Formula & Symmetry & Case & Theory & Remark & Result \\
\hline
ZnMoZrHf & #216 & - & optB86b-vdW & doubtful: it includes the strain energy of another functional's geometry & ΔE_f -0.1 eV atom⁻¹ \\
In8Al & - & (100) film, about 10 Å thick, with Pb for the outermost In & DFT-PBEsol & doubtful & average DOS within approximately ±0.2 eV of the Fermi level 0.502 states/eV per atom \\
CrInO₃ & #148 & - & HISS & - & computed band-gap energy 4.8 eV \\
Nb4B2SnP & P-6m2 & - & DFT-r2SCAN & - & average DOS within approximately ±0.4 eV of the Fermi level 0.351 states/eV per atom \\
BiCa₂S & #166 & (112̄0) slab, 6.0 Å thin film & optPBE-vdW & doubtful: it includes the strain energy of another functional's geometry & specific surface energy 0.8 J m⁻² \\
Si3C2Ge & Cm & - & DFT-r2SCAN & - & shortest interatomic contact 1.572 Å \\
Ga5As4Sb & I-4 & - & PET-OMat-S+D3(BJ) (machine-learned potential) & - & G_VRH 37.84 GPa; E_Hill 94.35 GPa; elastic modulus C11 104.9 GPa; elastic modulus C12 36.44 GPa; elastic modulus C13 44.96 GPa; elastic modulus C33 96.44 GPa \\
Bi₃Au₃Ba & #176 & neutral point defect v(Au), 28-atom host supercell, chemical potentials taken from the elemental phases & r2SCAN+D3(BJ)-ATM & doubtful: it includes the strain energy of another functional's geometry & E_f 0.7 eV \\